DFT results

compound & symmetry & case & functional & volume per atom [Å³/atom] \\
\hline
ordered BiSbS$_{1.5}$Te$_{1.5}$ & Cm & -1% (010) biaxial strain & PBE+D3(BJ) & 28.2 \\
scandium bismuth manganese oxide (ScBi$_{2}$MnO$_{6}$) & R3 & - & PBE & 13.4 \\
ordered BaZr$_{0.5}$Hf$_{0.5}$O$_{3}$ & P4/mmm & initially P4mm & MACE-MPA-0 (machine-learned potential) & 15.1 \\
MgScYO4 & Aem2 & at 12 GPa & PBE & 11.1 \\